A C atom (in a molecule with no bond to the surface; bonded to 3 C and Hf; one of 2 alike) of intact adsorbed Hf(MeCp)2Me(OMe) on hydroxylated α-cristobalite SiO2(101) (single silanols, 4.9 OH/nm²) (adsorbate coverage of 0.61 per nm²) was studied in PBEsol ΔSCF on r2SCAN+rVV10 geometries (remark: its lab check passed, but had no case like this), where its BE(C 1s) relative to E_vac of the surface prior to adsorption (single-line experimental calibration) equals 290.22 eV. A C atom (in CO; bonded to O, and to Ir of the surface) of reacted COS (split into CO (on Ir) and S (on Ir)) on Ir(111)-(2×2)-O (θ = 1/4, fcc sites) (adsorbate coverage of 0.98 per nm²) was studied in r2SCAN ΔSCF on r2SCAN+rVV10 geometries (remark: its lab check passed, but had no case like this; other products may be lower), where its carbon 1s electron binding energy below the Fermi level after calibration against a single experimental peak equals 286.10 eV.